Calculated properties

Compound & Symmetry & System & Method & Remark & Specific surface energy [J/m2] \\
\hline
(110) MnFeAl surface & P4/nmm & 7.9 Å film & DFT (PBEsol) & - & 2.34 \\
(010) Sc$_{6}$SiTe$_{5}$ surface & C2/m & 6.1 Å film & DFT (PBEsol) & - & 0.71 \\
YGaGe & P3m1 & (11-20) surface, 4.1 Å film & HISS & doubtful: it includes the strain energy of another functional's geometry & 1.08 \\
(010) Y$_{6}$Bi$_{5}$Te surface & C2/m & 6.6 Å film & hybrid DFT (HSE06) & doubtful: it includes the strain energy of another functional's geometry & 1.11 \\
(001) OsGa$_{2}$ surface & Fddd & 6.5 Å film & PET-MAD-S 1.6 (machine-learned potential) & - & 2.06 \\
(100) InGa$_{2}$As$_{2}$Sb surface & Imm2 & 6.3 Å film & DFT (PBEsol) & - & 0.58 \\
(10$\bar{1}$0) Cd$_{5}$ZnSe$_{6}$ surface & P31m & 12.8 Å film & PET-MAD-S 1.6 (machine-learned potential) & - & 0.33 \\
(110) GeSiC surface & I4$_{1}$md & 14.2 Å film & vdW-DF2 & doubtful: it includes the strain energy of another functional's geometry & 1.05 \\
(010) SrBiF$_{5}$ surface & C2/c & 8.0 Å film & DFT (r2SCAN) & - & 0.52 \\
Sc2TiNbGe2 & P-4m2 & (001) surface, 7.3 Å film & DFT-LDA & doubtful: it includes the strain energy of another functional's geometry & 1.14 \\
(110) Ta$_{2}$CN surface & Cmc2$_{1}$ & 8.2 Å film & DFT (r2SCAN) & - & 2.91 \\
(100) V$_{5}$Cr$_{4}$ surface & I4/mmm & 8.7 Å film & DFT (r2SCAN) & - & 3.68 \\
(100) Ba$_{2}$Si$_{3}$O$_{8}$ surface & P2$_{1}$/c & 12.4 Å film & DFT (PBEsol) & - & 0.63 \\
MnFe2CoPt2 & P4mm & (110) surface, 3.7 Å film & PBEsol+SOC & - & 2.48 \\
double perovskite La2NiO6Ru & - & (010) face, slab thickness = 8.5 Å & MACE-MPA-0 (machine-learned potential) & - & 1.12 \\
(110) PtAu$_{3}$ surface & P4/mmm & 8.1 Å film & DFT (r2SCAN) & - & 1.27 \\